| crystal | symmetry | theory | result |
|---|---|---|---|
| Cs2Sr2BiSb | P4mm | r2SCAN+rVV10 shifted to the HSE06 gap | ordinary-ray index of refraction at a wavelength of 589 nm 3.19; index of refraction along c at a wavelength of 589 nm 3.40 |
| Sr₂GdMoO₆ | P2₁/c | r2SCAN+U shifted to the HSE06 gap | refractive index n at 24° from [100] (λ = 589 nm) 2.21; RI at 589 nm (along b) 2.23; 589 nm refractive index for polarization 59° off the c-axis 2.31 |
| CuScS₂ | C2/m | r2SCAN shifted to the HSE06 gap | 589 nm refractive index for polarization 6° off the c-axis 3.20; RI at 589 nm (along b) 3.28; n(589 nm) nearly ⊥ bc 3.43 |
| Ca₂Ga₂O₂Se₃ | P-3m1 | r2SCAN+rVV10 shifted to the HSE06 gap | ordinary-ray index of refraction at a wavelength of 589 nm 2.46; index of refraction along c at a wavelength of 589 nm 2.28 |
| Rb3AgPu2O9 | P-3m1 | r2SCAN shifted to the HSE06 gap | ordinary-ray index of refraction at a wavelength of 589 nm 2.76; index of refraction along c at a wavelength of 589 nm 2.87 |
| La₈Ga₂Ti₂O₁₉ | Pm | r2SCAN shifted to the HSE06 gap | refractive index n at 29° from [100] (λ = 589 nm) 2.00; RI at 589 nm (along b) 2.01; 589 nm refractive index for polarization 28° off the c-axis 2.01 |
| KMgScS3 | P21/m | r2SCAN+rVV10 shifted to the HSE06 gap | refractive index n at 36° from [100] (λ = 589 nm) 2.11; 589 nm refractive index for polarization 54° off the c-axis 2.26; RI at 589 nm (along b) 2.27 |
| Hg2Mo2O7 | P2/c | r2SCAN shifted to the HSE06 gap | 589 nm refractive index for polarization 34° off the c-axis 2.38; RI at 589 nm (along b) 2.46; refractive index n at 49° from [100] (λ = 589 nm) 2.68 |